## In3Ga5Se4S4 (Pm), freestanding sheet, 2 layers
r²SCAN+D3(BJ) results
remark: doubtful
ionization potential: 5.83 eV

## Cs2SiH6 (Fm-3m), (110) surface, 5.9 Å film
r²SCAN results
ionization potential: 4.36 eV

## PtTeCl2, neutral tellurium monovacancy (V_Te) in a sheet, 32-atom cell
SOGGA results
remark: doubtful
ionization potential: 6.59 eV

## Cu2ZnI4 (I-42m), (101) surface, 5.3 Å film
HSE results
ionization potential: 6.29 eV

## InBiS (C2/m), freestanding sheet, 3 layers
HSE06+D3 results
ionization potential: 5.07 eV

## KH2MnPO5 (Pmn21), (100) surface, 11.3 Å film
LDA+U results
remark: not the ground state
ionization potential: 5.36 eV

## CsCuAs (010) surface (C2/m), 6.2 Å film
vdW-DF-cx results
ionization potential: 3.10 eV

## CeSi (Pnma), (010) surface, 3.8 Å film
r²SCAN+SOC results
ionization potential: 2.92 eV

## Ge2SnF8, neutral tin-on-germanium antisite defect (Sn_Ge) in a sheet, 33-atom cell
HISS results
remark: doubtful
ionization potential: 8.04 eV

## Ba2Sr2P2O (100) surface (I4/mmm), 9.6 Å film
r²SCAN results
ionization potential: 2.27 eV

## Zr2Pt3Se10 (C2/m), freestanding sheet, 2 layers
HSE06+D3(BJ) results
ionization potential: 5.73 eV

## gallium tantalate (110) surface (Pnc2), 8.5 Å film
LAK results
ionization potential: 8.69 eV